Q: What does r2SCAN meta-GGA give for neptunium dodecaboride (space group No. 225)?
A: The ρ_calc is 5.81 g/cc, the ΔE vs. competing phases is -11 meV/atom, the E_coh per atom is 6.31 eV/atom and the density of states at the Fermi level is 0.28 per eV per atom.

Q: What does Boltzmann equation in the hybrid HSE06 give for Cu₂ZnPtO₄ (space group No. 65) (temperature: 300) (remark: without scattering by spins)?
A: The direction-averaged lattice thermal conductivity κ_lat at 300 K from the HSE06 phonon BTE is 17.23 W/m-K, the smallest principal value of the HSE06 BTE lattice thermal conductivity tensor at 300 K is 11.93 W/m-K and the lattice thermal conductivity anisotropy ratio κ_max/κ_min at 300 K (BTE, HSE06) is 1.88.

Q: What does r²SCAN+rVV10 give for a (1 0 0)-oriented surface of WMoTe₂S₂ (space group No. 51)?
A: The ionization potential is 5.08 eV.

Task: estimate the r²SCAN+rVV10 result for K₂HfTe₂Br (space group No. 164).
Answer: hyperbolic window width ΔE 0.72 eV, metric chroma (C*) 9, CIELAB lightness 52, a* (CIE 1976 L*a*b*) 3, CIE 1976 colour parameter b* 9 and plasma energy (minimum over polarisation directions) 0.16 eV

Q: What does r²SCAN+U give for Ni₇VO₈ (space group No. 225)?
A: The ρ_calc is 6.58 g/cc and the ΔE vs. competing phases is 69 meV/atom.

Task: estimate the r²SCAN+rVV10 result for a (1 1 1)-oriented surface of Hf₂Ge₃ (space group No. 59).
Answer: work function φ 4.42 eV

Q: What does r2SCAN meta-GGA give for TlBi (space group No. 11)?
A: The heat of formation is 0.01 eV/atom.

Q: What does r²SCAN+rVV10 give for Au₃Sn₂ (space group No. 166)?
A: The ρ_calc is 12.54 g/cc, the ΔE vs. competing phases is 46 meV/atom, the E_coh per atom is 3.74 eV/atom and the density of states at the Fermi level is 0.37 per eV per atom.

Q: What does phonons alone in PBEsol, at 300 K give for rock-salt scandium bismuthide?
A: The electron mean free path λ (300 K) is 23.7 nm.

Q: What does r2SCAN meta-GGA give for magnesium diboride (space group No. 141)?
A: The ω_log (r2SCAN) is 55.4 meV, the λL (clean limit, r2SCAN) is 34 nm, the ξ_clean (r²SCAN) is 2552 nm and the r2SCAN product λ⟨ω²⟩ of EPC constant and mean square phonon frequency is 1433 meV².

Q: What does r2SCAN meta-GGA give for Pr₂₃Ir₇Tl₄ (space group No. 186)?
A: The K0 is 58 GPa.

Task: estimate the HSE06 hybrid DFT result for TlBiS₄ (space group No. 54).
Answer: computed electronic band gap 0.84 eV

Task: estimate the r2SCAN meta-GGA result for YMg₂Zr₅CN₇ (space group No. 107).
Answer: heat of formation -1.66 eV/atom

Task: estimate the r²SCAN+rVV10 result for a (3 1 0)-oriented surface of Mo₃Sb₅Te₂ (space group No. 139) (remark: may be polar).
Answer: E_surf 1.41 J m⁻²

Q: What does r2SCAN meta-GGA give for the (0001) surface of Tc2Os3C (space group P63/mmc)?
A: The work function φ is 5.80 eV.

Q: What does r2SCAN meta-GGA give for U₂Fe₃Co (space group No. 166)?
A: The largest site-resolved magnetic moment is 2.26 μB, the Js is 0.25 T and the absolute DOS spin polarization at EF is 53 %.